{"compound": "cubic MnCo2Al", "space_group": "Fm-3m, no. 225", "system": "Pt_Co, 1/16 substitution", "method": "HISS", "N(E) within ~0.4 eV of EF [states/eV per atom]": 0.465, "spin polarization near EF [%]": -48.27, "cell spin magnetic moment [μ_B]": 49.64, "maximum local spin moment [μ_B]": 3.723}
{"compound": "orthorhombic Sr2Pt5Ag5", "space_group": "Pmmm, no. 47", "method": "SOGGA", "N(E) within ~0.4 eV of EF [states/eV per atom]": 0.407}
{"compound": "orthorhombic Y3Zn2Al3", "space_group": "Cmcm, no. 63", "method": "PBEsol", "N(E) within ~0.4 eV of EF [states/eV per atom]": 0.703}
{"compound": "orthorhombic Mn6Al11Tl", "space_group": "Amm2, no. 38", "system": "middle dopant pair", "method": "r²SCAN", "remark": "not the ground state", "N(E) within ~0.4 eV of EF [states/eV per atom]": 0.473, "spin polarization near EF [%]": -27.87, "cell spin magnetic moment [μ_B]": 30.48, "maximum local spin moment [μ_B]": 3.067, "E(pair) − E(isolated defects) [eV]": -0.184}
{"compound": "rhombohedral Sc2AuAl3", "space_group": "R-3m, no. 166", "system": "Pd_Au, 1/8 substitution", "method": "r²SCAN", "N(E) within ~0.4 eV of EF [states/eV per atom]": 0.656}
{"compound": "monoclinic In5AlN3As3", "space_group": "Cm, no. 8", "system": "neutral V_N (site 2 of 3), periodic cell with 36 atoms", "method": "r2SCAN+D4", "N(E) within ~0.4 eV of EF [states/eV per atom]": 0.105}
{"compound": "cubic Ti3Sn", "space_group": "Pm-3m, no. 221", "system": "Hf_Sn, 1/8 substitution", "method": "vdW-DF-C09", "N(E) within ~0.4 eV of EF [states/eV per atom]": 1.420}
{"compound": "SrAg3Ga", "space_group": "I4mm", "method": "BEEF-vdW", "N(E) within ~0.4 eV of EF [states/eV per atom]": 0.447}
{"compound": "orthorhombic Co4NiAl3", "space_group": "Cmmm, no. 65", "method": "LDA", "N(E) within ~0.4 eV of EF [states/eV per atom]": 0.860, "spin polarization near EF [%]": -16.48, "maximum local spin moment [μ_B]": 0.331}
{"compound": "Ta5Nb3C2N2", "space_group": "P3m1", "method": "rMS-RPBEl", "N(E) within ~0.4 eV of EF [states/eV per atom]": 0.371}
{"compound": "Mg3FeAl9Si5", "space_group": "P-62m", "system": "Zn substituting for Al (3-fold site), 1 in 18", "method": "PBEsol", "N(E) within ~0.4 eV of EF [states/eV per atom]": 0.241}
{"compound": "orthorhombic Ir3CoCu2Al6", "space_group": "Pmm2, no. 25", "method": "r²SCAN", "N(E) within ~0.4 eV of EF [states/eV per atom]": 0.308, "spin polarization near EF [%]": -9.66, "maximum local spin moment [μ_B]": 1.013}
{"compound": "cubic Cu", "space_group": "Fm-3m, no. 225", "method": "r2SCAN+rVV10", "N(E) within ~0.4 eV of EF [states/eV per atom]": 0.284}
{"compound": "antiperovskite Yb3PbO", "method": "revTPSS", "N(E) within ~0.4 eV of EF [states/eV per atom]": 0.056}
{"compound": "YPtAs", "space_group": "P63/mmc", "system": "Ca substituting for Y (site 2 of 2), 25% Ca", "method": "LDA", "N(E) within ~0.4 eV of EF [states/eV per atom]": 0.337}
{"compound": "tetragonal AgCuTl2Cl6", "space_group": "I4/mmm, no. 139", "system": "neutral Tl_Cl (site 2 of 2), periodic cell with 30 atoms", "method": "BLYP", "N(E) within ~0.4 eV of EF [states/eV per atom]": 0.252}
{"compound": "rhombohedral Hf3Zr4N7", "space_group": "R3, no. 146", "system": "Se_N (site 2 of 3), 1/14 substitution", "method": "r2SCAN-L", "N(E) within ~0.4 eV of EF [states/eV per atom]": 0.352}
{"compound": "orthorhombic Be2Cu4SiGeSe8", "space_group": "Imm2, no. 44", "method": "PBEsol", "N(E) within ~0.4 eV of EF [states/eV per atom]": 0.264, "enthalpy of mixing ΔH_mix from the Amm2 end members BeCu2SiSe4 and BeCu2GeSe4 [meV per atom]": -1.159}
{"compound": "tetragonal Ti3VCo4", "space_group": "P4/mmm, no. 123", "method": "r²SCAN", "N(E) within ~0.4 eV of EF [states/eV per atom]": 0.634, "spin polarization near EF [%]": 66.80, "maximum local spin moment [μ_B]": 1.381}
{"compound": "orthorhombic Ge2Si3C5", "space_group": "Imm2, no. 44", "system": "neutral V_Si (site 1 of 3), periodic cell with 50 atoms", "method": "HSE06", "N(E) within ~0.4 eV of EF [states/eV per atom]": 0.110}
{"compound": "orthorhombic Y2RhPt5", "space_group": "Pbam, no. 55", "method": "HSE06", "N(E) within ~0.4 eV of EF [states/eV per atom]": 0.636}
{"compound": "tetragonal Y2Co2Zn", "space_group": "P4/mbm, no. 127", "system": "neutral Co_Y, periodic cell with 30 atoms", "method": "PBEsol", "N(E) within ~0.4 eV of EF [states/eV per atom]": 1.025, "spin polarization near EF [%]": -25.99, "cell spin magnetic moment [μ_B]": 7.848, "maximum local spin moment [μ_B]": 1.818}
{"compound": "cubic Ti2Ni", "space_group": "Fd-3m, no. 227", "method": "optB86b-vdW", "N(E) within ~0.4 eV of EF [states/eV per atom]": 1.473}
{"compound": "tetragonal Ag2ZnGeTe4", "space_group": "I-42m, no. 121", "system": "neutral Zn_Ge, periodic cell with 32 atoms", "method": "r²SCAN", "N(E) within ~0.4 eV of EF [states/eV per atom]": 0.337}
{"compound": "BaAg3In4", "space_group": "P4/mmm", "system": "Cs substituting for Ba, 1 in 4", "method": "r²SCAN", "N(E) within ~0.4 eV of EF [states/eV per atom]": 0.416}
{"compound": "hexagonal SiBi3O7", "space_group": "P63, no. 173", "system": "neutral V_O (3-fold site), periodic cell with 44 atoms", "method": "r²SCAN", "N(E) within ~0.4 eV of EF [states/eV per atom]": 0.318}
{"compound": "Hf2NiAsP", "space_group": "P63/mmc", "method": "HSE06", "N(E) within ~0.4 eV of EF [states/eV per atom]": 0.175}
{"compound": "Sc2Cr2CSi2", "space_group": "C2/m", "system": "neutral Si-on-C antisite, 28-atom cell", "method": "LDA", "N(E) within ~0.4 eV of EF [states/eV per atom]": 0.467}
{"compound": "monoclinic SnPtS3Te", "space_group": "Cm, no. 8", "system": "neutral Te_Sn (site 2 of 2), periodic cell with 24 atoms", "method": "optB88-vdW", "N(E) within ~0.4 eV of EF [states/eV per atom]": 0.157}
{"compound": "tetragonal Mn2Ni9Sb", "space_group": "P4/mmm, no. 123", "system": "Pb_Sb, 1/4 substitution", "method": "r²SCAN", "N(E) within ~0.4 eV of EF [states/eV per atom]": 0.593, "spin polarization near EF [%]": -28.96, "cell spin magnetic moment [μ_B]": 47.86, "maximum local spin moment [μ_B]": 3.656}
{"compound": "tetragonal TiTa2Mo3", "space_group": "P4/mmm, no. 123", "system": "neutral V_Ti, periodic cell with 24 atoms", "method": "mBEEF", "N(E) within ~0.4 eV of EF [states/eV per atom]": 1.039}
{"compound": "tetragonal ScFe2Al4", "space_group": "I4/mmm, no. 139", "system": "Tl_Al, 1/16 substitution", "method": "mBEEF", "N(E) within ~0.4 eV of EF [states/eV per atom]": 0.513, "spin polarization near EF [%]": -10.91, "cell spin magnetic moment [μ_B]": 16.77, "maximum local spin moment [μ_B]": 2.294}